Simulation summary

Compound & Symmetry & System & Theory & Remark & Result \\
\hline
AlH2(Me-amd) adsorbed on Al/Cu-terminated θ-CuAl2(101) & - & Me-amd: N,N'-dimethylacetamidinate & rev-vdW-DF2 & this method missed its lab check on binding energies & ΔG of adsorption at 200 °C and a pressure of 10 Pa, harmonic adsorbate model -0.03 eV; ΔG of adsorption at 300 °C and a pressure of 10 Pa, harmonic adsorbate model 0.28 eV; ΔG of adsorption at 400 °C and a pressure of 10 Pa, harmonic adsorbate model 0.60 eV \\
α-cristobalite SiO2(101) with 4.9 single silanols per nm² & - & reaction O-H* + O-AlMe(OiPr)* → (O)2Al(OiPr)* + CH4 (later ligand exchange; following O-H* + AlMe2(OiPr) → O-AlMe(OiPr)* + CH4; the grafted Al is bonded to one O and one OH of the surface), 1.63 nm² cell & transition-state theory on rev-vdW-DF2//r²SCAN+rVV10 & r2SCAN+rVV10 missed its lab check on barriers & decimal log of the per-second rate constant for surmounting the reaction barrier at 100 °C 2.8; decimal log of the per-second rate constant for surmounting the reaction barrier at 200 °C 4.9; decimal log of the per-second rate constant for surmounting the reaction barrier at 300 °C 6.2; decimal log of the per-second rate constant for surmounting the reaction barrier at 400 °C 7.2 \\
first transition state in the aqueous oxidation of the Si-Ge bond of SiH2-Ge on an edge of a ten-atom cage cut from silicon and capped with H, as on a (100) face, with Si elsewhere (a cluster model of SiGe) by HO2⁻ & - & 3 further explicit waters, etchant at 1 mol/L, multistep oxidation; at this point: Si-O forms & B3LYP-D4/C-PCM & - & Si-Ge bond distance (bond to the leaving group) 2.390 Å; magnitude of the imaginary frequency ν‡ 77 cm⁻¹; Si-O distance (forming bond) 2.267 Å; angle of the bond being formed to the leaving-group bond 86 ° \\
single Ge atom adsorbed on the pristine β-Mo$_2$N(001) surface & - & - & rev-vdW-DF2 & not checked against measurements & adsorption energy relative to the free atom (negative = bound) -4.975 eV \\
amorphous Si$_3$N$_4$ with NH$_2$ and NH surface densities of 4.3 and 4.3 nm⁻² & - & etch step (*N)2(*NH)SiF + HF(g) + HF(g) → (*N)2SiF2 + *NH2 + HF(g) (HF breaking the Si-N back bond (to *NH), with a second HF as the proton's relay), 1.16 nm² slab cell, reaction at the Si with starting bonds of 1.61 Å to F and 1.70, 1.78 and 1.82 Å to N, of which the 1.70 Å one is cleaved & HSE06-D3(BJ)//r²SCAN+rVV10 & not checked against measurements; its edge-sharing tetrahedra may be unusually reactive; one patch of a glass that a learned potential made; one site of one small amorphous model; the path runs on past a lower adduct; the surface is metastable, as it has a lower form & energy of the separated products relative to the separated reactants 1.31 eV; energy of the adsorbed products relative to the separated reactants 0.69 eV; energy required to desorb the volatile reaction product 0.62 eV \\
Cu$_2$O(111) (clean surface) & - & C atom (bonded to 2 C and N) of intact adsorbed aniline, coverage = 0.81/nm2 & r²SCAN ΔSCF on r²SCAN+rVV10 geometries & its lab check passed, but had no case like this; another termination may be more stable; the surface is metastable, as it has a lower form; includes a rearrangement of the slab; less sure, as electrons probably drifted into a level that the hole pulls down & C 1s core-level binding energy (CLBE, from the surface's pre-adsorption vacuum level, aligned to one measured peak) 291.13 eV \\
wurtzite ZnO & P63mc & Ir on Zn's site, charge +2, spin 1/2, about Cs symmetry, nucleus: O with 4 Zn at 1.94 to 1.98 Å, 3.93 Å from the atom with the most spin & PBEsol on HSE06 geometries & sensitive to the k-mesh; rough, as it's sensitive to the k-mesh & isotropic part of the ¹⁷O hyperfine tensor -15.9 MHz; uniaxial hyperfine constant b of the oxygen-17 nucleus (A∥ = a + 2b) -1.55 MHz \\
hafnium zirconium oxide HfZrO$_4$ & Pc & Sc dopant on a Hf site adjacent to a vacancy on the O sublattice, on the O sublattice with 2 Hf and 2 Zr neighbours, average bond length 2.19 Å, total magnetization 0 μB for q = -1 and 1 μB for q = -2 & DD-r²SCAN & the pair isn't bound at some charges; from an extrapolated curve; such barriers missed their lab check, and real ones can be far lower & classical barrier to electron trapping by the defect in charge state -1, from configuration-coordinate curves 0.01 eV; electron capture barrier from Marcus theory (initial charge state -1) 0.01 eV \\
h-BN & - & Si dopant on a B site adjacent to a vacancy on the B sublattice, at the measured lattice, charge -3, spin 1/2, about C1 symmetry, nucleus: Si with 3 N at 1.69 to 1.80 Å, part of the defect and with the most spin & r²SCAN on HSE06 geometries & the isotropic part lacks core polarization & isotropic hyperfine interaction with the ²⁹Si nucleus -748 MHz; axial component b of the ²⁹Si hyperfine tensor (A∥ = a + 2b) -58.1 MHz \\
a single Ag adatom at a close-packed step of Al(100) & - & - & PBEsol & - & E$_{step}$ − E$_{terrace}$ (adatom at the lower step edge) -0.199 eV \\
one Xe atom on free-standing monolayer h-BN with a triangular 16-atom hole (ten B and six N) whose 12 rim atoms are replaced by O & - & relaxed defect asymmetric between its two sides, one designated the upper & rev-vdW-DF2 on r²SCAN+rVV10 geometries & r2SCAN+rVV10 missed its lab check on the few such cases measured & physisorption adsorption energy at the upper-surface minimum, negative if favorable -0.140 eV \\
transition state of the gas-phase protolysis Ni(CH2CHCH2)Cp + (CH3)2NNH2 → Ni(CH3N(CH3)NH)Cp + CH3CHCH2 & - & S = 0 pathway & ωB97X-D3(BJ) & - & H-C distance (forming bond) 1.34 Å; Mayer's bond order for the nascent hydrogen-carbon bond 0.60 \\
In atom dissolved interstitially in amorphous Ru$_{50}$Zr$_{50}$ & - & largest interstitial voids as initial sites, relaxed, arithmetic mean over sites & r²SCAN & not checked against measurements; a learned potential made the glass; a lower path may be missing; some hops end in hardly any well & solution energy at the saddle point of the lowest-barrier hop, relative to bulk In 1.63 eV \\
gaseous GeF3Br & - & name: bromotrifluorogermane & binary-encounter-Bethe (BEB) theory on G0W0 levels//ωB97X-D3(BJ) & not checked against measurements & electron-impact total ionization cross section (TICS) at 15 eV 0.506 Å²; electron-impact total ionization cross section (TICS) at 20 eV 2.21 Å²; electron-impact total ionization cross section (TICS) at 30 eV 5.26 Å²; electron-impact total ionization cross section (TICS) at 50 eV 8.18 Å²; electron-impact total ionization cross section (TICS) at 70 eV 9.16 Å²; electron-impact total ionization cross section (TICS) at 100 eV 9.35 Å² \\
the reaction Ru(dmbd)(CO)3* → Ru(CH3C(CH2)C(CH2)CH2)(CO)3* + H* on Ru(10-15) & - & dmbd: 2,3-dimethylbutadiene & r²SCAN+rVV10//rev-vdW-DF2 & the same calculation in rev-vdW-DF2 missed its lab check; it probably has a faster way to split & forward activation barrier from the adsorbed reactant 0.39 eV; E$_{TS}$ relative to the gas-phase reactant -5.20 eV \\
adsorbed Hf(HF)(NH)F on Hf/N-terminated HfN(100) & - & - & RPBE//rev-vdW-DF2 & the same calculation in rev-vdW-DF2 missed its lab check; some starts fell apart, so it may be short-lived & formation energy referenced to solid Hf and gas-phase HF, NH$_3$ and H$_2$ -2.82 eV \\
hexagonal La2O3 & P-3m1 & vanadium (V, which isn't a vacancy) on La's site, net spin 1 μB at charge +3 and 0 μB at charge +2 & HSE06 & - & mass-weighted atomic displacement between the relaxed +3 and +2 charge states 3.66 amu^½ Å; largest single-atom relaxation between charge states +3 and +2 0.25 Å \\
WO$_3$ with an amorphous structure & - & reaction W-O + NH3 → W-NH2 + H-O of one molecule with one W-O bond, representative 1.69 Å W–O bond, attacked W with 6 O neighbours, leaving O with 1 W neighbours & r²SCAN+rVV10 & a learned potential made the glass; its cells are open ones, with large voids; the attacked bond doesn't fully break & ΔE$_{ZPE}$ at the TS (vs. free gas + empty glass) -0.02 eV; ZPVE contribution to the reaction energy ΔE$_r$ (w.r.t. the gas-phase reactant and guest-free glass) 0.11 eV \\
Ir & Fm$\bar{3}$m & Ge randomly substituted for Ir, defect-to-lattice-site ratio 12.0:100 & PBEsol & - & ρ 20.8 g/cm³; relative volume difference from the pristine crystal with the same number of sites (uncertain by 0.5 percentage points or more) 0.6 % \\
a Ge dangling bond (backed by two Si and one Ge) near the interface of SiO2 on relaxed Si0.5Ge0.5(001) & - & 0.5 Å into the Si0.5Ge0.5 from interface 2, total charge 0, reaction: Ge-H + H′2 → Ge-H′ + HH′ & HSE06 & one path at one site in one model; this method missed its lab check & forward energy barrier 2.20 eV; barrier height for the reverse reaction 2.20 eV; reaction energy ΔE$_r$ (E$_{FS}$ − E$_{IS}$) 0.00 eV \\
Na-for-W substitution in amorphous Ni$_{55}$W$_{45}$ & - & averaged over the different sites & PBEsol on r²SCAN geometries & not checked against measurements; a learned potential made the glass; only 1 site gave a value; sites were chosen for an easy hop of the host's atom & attractive interaction energy with a neighbouring W vacancy (negative if repulsive) 0.55 eV \\
reaction MoCp(CO)2(NO)* → MoCp(CO)2* + NO* on Mo(321) precovered with 6.6 CO per nm² & - & simulation cell of 1.67 nm² in the surface plane & harmonic transition-state theory on r²SCAN+rVV10//rev-vdW-DF2 & the same calculation in rev-vdW-DF2 missed its lab check on clean surfaces' barriers; the saddle has no imaginary mode on a rigid slab; the layer rearranges into a higher form than its reference, and a lower one may exist; may be too fast, as any rise to the separated fragments isn't counted & log₁₀ of the forward rate constant k$_f$ (s⁻¹) at 200 °C 3.0; log₁₀ of the forward rate constant k$_f$ (s⁻¹) at 300 °C 4.7; log₁₀ of the forward rate constant k$_f$ (s⁻¹) at 400 °C 6.0; log10 of the reactive sticking coefficient at 300 °C, neglecting site blocking by the layer 0.0 \\
GaSb & F-43m & in tension along [110], other stresses relaxed & r²SCAN & - & lateral strain ε$_{lat}$ normal to the plane containing the load axis and [001] at 1% longitudinal tensile strain 0.0 %; lateral strain ε$_{lat}$ normal to the plane containing the load axis and [001] at 2.5% longitudinal tensile strain 0.0 %; lateral strain ε$_{lat}$ normal to the plane containing the load axis and [001] at 5% longitudinal tensile strain -0.1 %; lateral strain ε$_{lat}$ normal to the plane containing the load axis and [001] at 7.5% longitudinal tensile strain -0.1 %; lateral strain ε$_{lat}$ normal to the plane containing the load axis and [001] at 10% longitudinal tensile strain 0.0 %; lateral strain ε$_{lat}$ normal to the plane containing the load axis and [001] at 12.5% longitudinal tensile strain 0.0 % \\
monoclinic ZrO$_2$ & P2$_1$/c & C dopant on an O site adjacent to a Ti dopant on a Zr site, charge +1, spin 1/2, on the O site with 3 Zr at a mean 2.09 Å, about C1 symmetry, nucleus: O with 1 C at 1.37 Å, 1 Ti at 2.06 Å and 2 Zr at 2.38 to 2.61 Å, 1.37 Å from the atom with the most spin & r²SCAN on HSE06 geometries & this charge is never the stable one & ¹⁷O quadrupole coupling constant -6.64 MHz; spin density integrated over the atom's Voronoi cell 0.112 electrons \\
Ti$_3$SiC$_2$ & P6$_3$/mmc & In diffusion by exchange with a vacancy, on the Si sublattice, in a pair with one Si vacancy & RPBE on r²SCAN geometries & the same calculation in r2SCAN missed its lab check; diffusion in real samples may be far faster & diffusion activation energy at the equilibrium vacancy concentration, bulk Si reference 2.86 eV \\
amorphous In-Ga-Zn oxide (In:Ga:Zn = 10:1:1) & - & O atom (bonded to 2 In and 1 Ga; 3.16 Å from the defect) at an O vacancy (charge 0; the missing O was bonded to 3 In and 1 Ga; nearest metals Ga at 1.5 Å, In at 2.2 Å, In at 2.2 Å, In at 2.8 Å and In at 3.6 Å) & LAK on r²SCAN geometries & such values missed their lab check; a learned potential made the glass; the structure isn't a minimum in HSE06; includes a lasting rearrangement of the glass & nuclear quadrupole coupling constant C_Q of ¹⁷O 4.57 MHz \\
In-Ga-Zn oxide (amorphous, 1:1:2 metal atomic ratio) & - & O atom (neighbours Ga at 1.84 Å (which has 4 O), Zn at 1.89 Å (4 O), In at 2.12 Å (5 O); 2.64 Å from the defect) at interstitial H (charge -1; as H on metal; nearest metals Zn at 1.7 Å, In at 2.0 Å, In at 2.8 Å, Zn at 3.1 Å and Ga at 3.4 Å) & r²SCAN ΔSCF & not checked against measurements; a learned potential made the glass; usually not the lowest form at this charge; without the cell's charged background, about 0.2 eV higher per unit of positive charge & ΔBE(O 1s) relative to the O mean in the defect-free film -0.41 eV \\
free-standing HfO$_2$ slab (parent phase: antipolar orthorhombic Pbca, orientation: (201), cation layers: 8) & - & orientation given for a 10.0 × 5.2 × 5.0 Å bulk cell, each surface carrying 6 adsorbed H$_2$O per 74 Å² & r²SCAN+rVV10 & not checked against measurements & layer-averaged bond length for cation layer 1 (layer 1 outermost, both faces averaged) 2.106 Å; layer-averaged bond length for cation layer 2 (layer 1 outermost, both faces averaged) 2.133 Å; layer-averaged bond length for cation layer 3 (layer 1 outermost, both faces averaged) 2.132 Å; layer-averaged bond length for cation layer 4 (layer 1 outermost, both faces averaged) 2.133 Å \\
nitrogen incorporated in place of oxygen in an amorphous Ga-Zn-O network (Ga-to-Zn ratio of 1 to 2) & - & averaged over 3 sites with 4 Zn around the substituted O & HSE06 & a learned potential made the glass; not checked against measurements, and a related check on crystals missed & reaction energy ΔE for V_O (charge 0) + ½N$_2$ → filled site (charge -1) with E$_F$ at the conduction band minimum (negative if favourable) 0.17 eV; reaction energy ΔE for V_O (charge +2) + ½N$_2$ → filled site (charge -1) with E$_F$ at the conduction band minimum (negative if favourable) -0.55 eV \\
net deposition reaction 5Ti(C$_6$H$_6$)$_2$(g) + 3SiH$_3$N(CH$_3$)$_2$(g) = Ti$_5$Si$_3$(s) + 10C$_6$H$_6$(g) + 3CH$_3$NCH$_2$(g) + 6H$_2$(g) & - & - & ωB97M(2) with measured sublimation enthalpies and rev-vdW-DF2's formation energy of the solid & the same calculation in ωB97M-V missed its lab check & ΔH$_{rxn}$(298 K) -2.62 eV \\
the reaction SiCH3* + H* → CH4* + Si* on Sc/Si-terminated ScSi(010) (axes c < a < b) & - & - & harmonic transition-state theory on r²SCAN+rVV10//rev-vdW-DF2 & the same calculation in rev-vdW-DF2 missed its lab check on barriers; only an estimate, as no saddle converged & log10 k$_{fwd}$ (s⁻¹ per site, unit coverages) at 200 °C 1.9; log10 k$_{fwd}$ (s⁻¹ per site, unit coverages) at 300 °C 3.9; log10 k$_{fwd}$ (s⁻¹ per site, unit coverages) at 400 °C 5.4; log10 of the site-normalized backward rate constant in s⁻¹ at unit coverages, 300 °C -0.5 \\
reaction Ni(iPr-dad)2* → Ni(iPr-dad)* + iPr-dad* on Al/Ni-terminated NiAl(110) precovered with 4.9 C2H5 per nm² & - & 1.64 nm² cell, iPr-dad: 1,4-diisopropyl-1,4-diazabutadiene & r²SCAN+rVV10//rev-vdW-DF2 & the same calculation in rev-vdW-DF2 missed its lab check on clean surfaces' barriers; a lower path may have been missed & forward activation barrier from the adsorbed reactant 2.50 eV; E$_{TS}$ relative to the gas-phase reactant 1.72 eV \\